Compound & Space group & Functional & net magnetization [Bohr magnetons per atom] \\
\hline
Ni4(PO4)3 & I-42d & r²SCAN+U & 0.37 \\
YZr$_2$Zn & No. 99 & r²SCAN & 0.14 \\
VFeRuSi & No. 216 & r²SCAN & 0.00 \\
GdSI & No. 59 & r²SCAN+rVV10 & 0.00 \\